First-principles data

B2GP-PLYP-D3(BJ)//ωB97X-D3(BJ) run on gaseous RhF4⁺, singlet, cation of: rhodium tetrafluoride (remark: a ground state's spin is unsure) finished: electronic energy of the triplet relative to the singlet = 0.30 eV
ωB97M-V//ωB97X-D3(BJ) run on gaseous Ir(PMe3)⁻, singlet, anion of: (trimethylphosphine)iridium (remark: a ground state's spin is unsure; more diffuse functions might bind the anion more; the ion is at best metastable) finished: electronic energy of the triplet relative to the singlet = 0.02 eV
PBE0-D3(BJ)//ωB97X-D3(BJ) run on gaseous Rh(N2)⁻, singlet, anion of: (dinitrogen)rhodium finished: electronic energy of the triplet relative to the singlet = 0.28 eV
PBE0-D3(BJ)//ωB97X-D3(BJ) run on gaseous AsI2⁻, singlet, anion of: arsenic diiodide (remark: a ground state's spin is unsure) finished: electronic energy of the triplet relative to the singlet = -0.03 eV
ωB97M-V//ωB97X-D3(BJ) run on gaseous Ta(NtBu)Br, name: bromo(tert-butylimido)tantalum (remark: a ground state's spin is unsure; spin-contaminated) finished: electronic energy of the triplet relative to the singlet = 0.14 eV
r2SCAN-D4//ωB97X-D3(BJ) run on gaseous WO2H⁻, singlet, anion of: hydridodioxotungsten (remark: a ground state's spin is unsure) finished: electronic energy of the triplet relative to the singlet = 0.05 eV
B2GP-PLYP-D3(BJ)//ωB97X-D3(BJ) run on gaseous MoCp2F⁺, singlet, cation of: bis(cyclopentadienyl)fluoromolybdenum finished: electronic energy of the triplet relative to the singlet = 0.26 eV
ωB97M-V//ωB97X-D3(BJ) run on gaseous NHF⁺, singlet, cation of: fluorohydridonitrogen (remark: a ground state's spin is unsure) finished: electronic energy of the triplet relative to the singlet = 0.26 eV
r2SCAN-D4//ωB97X-D3(BJ) run on gaseous PtF⁻, singlet, anion of: platinum monofluoride finished: electronic energy of the triplet relative to the singlet = 0.28 eV
r2SCAN-D4//ωB97X-D3(BJ) run on gaseous Co(CO)2⁻, singlet, anion of: dicarbonylcobalt (remark: a ground state's spin is unsure) finished: electronic energy of the triplet relative to the singlet = 0.06 eV
B2GP-PLYP-D3(BJ)//ωB97X-D3(BJ) run on gaseous Se(NMe2)⁺, singlet, cation of: (dimethylamido)selenium finished: electronic energy of the triplet relative to the singlet = 0.53 eV
ωB97M-V//ωB97X-D3(BJ) run on gaseous Ir(O)H2⁻, singlet, anion of: dihydridooxoiridium finished: electronic energy of the triplet relative to the singlet = 0.24 eV
ωB97M-V//ωB97X-D3(BJ) run on gaseous RuFCl3, name: trichlorofluororuthenium (remark: a ground state's spin is unsure) finished: electronic energy of the triplet relative to the singlet = 0.21 eV, electronic energy of the quintet relative to the singlet = 0.23 eV
ωB97M-V//ωB97X-D3(BJ) run on gaseous MoCl5(SMe2)⁺, singlet, cation of: pentachloro(dimethyl sulfide)molybdenum (remark: a ground state's spin is unsure) finished: electronic energy of the triplet relative to the singlet = -0.01 eV
ωB97M-V//ωB97X-D3(BJ) run on gaseous RhI3, name: rhodium triiodide (remark: a ground state's spin is unsure) finished: electronic energy of the triplet relative to the singlet = 0.36 eV
PBE0-D3(BJ)//ωB97X-D3(BJ) run on gaseous Ru(PF3)4, name: tetrakis(trifluorophosphine)ruthenium finished: electronic energy of the triplet relative to the singlet = 0.36 eV
B2GP-PLYP-D3(BJ)//ωB97X-D3(BJ) run on gaseous MnO3⁻, singlet, anion of: manganese trioxide finished: electronic energy of the triplet relative to the singlet = 2.47 eV
r2SCAN-D4//ωB97X-D3(BJ) run on gaseous TaO(NH2), name: amidooxotantalum finished: electronic energy of the triplet relative to the singlet = 0.22 eV
ωB97M-V//ωB97X-D3(BJ) run on gaseous AsCl2⁻, singlet, anion of: arsenic dichloride (remark: a ground state's spin is unsure) finished: electronic energy of the triplet relative to the singlet = 0.15 eV
ωB97M-V//ωB97X-D3(BJ) run on gaseous RuH(CO)2⁻, singlet, anion of: dicarbonylhydridoruthenium finished: electronic energy of the triplet relative to the singlet = 0.46 eV
PBE0-D3(BJ)//ωB97X-D3(BJ) run on gaseous IrCl4⁺, singlet, cation of: iridium tetrachloride finished: electronic energy of the triplet relative to the singlet = 0.41 eV
PBE0-D3(BJ)//ωB97X-D3(BJ) run on gaseous W(CO)2(NO)⁻, singlet, anion of: dicarbonyl(nitrosyl)tungsten (remark: a ground state's spin is unsure) finished: electronic energy of the triplet relative to the singlet = 0.05 eV
PBE0-D3(BJ)//ωB97X-D3(BJ) run on gaseous WF3Cl, name: chlorotrifluorotungsten (remark: a ground state's spin is unsure) finished: electronic energy of the triplet relative to the singlet = 0.01 eV
ωB97M-V//ωB97X-D3(BJ) run on gaseous Hf(SH)2, name: bis(sulfanyl)hafnium finished: electronic energy of the triplet relative to the singlet = 0.57 eV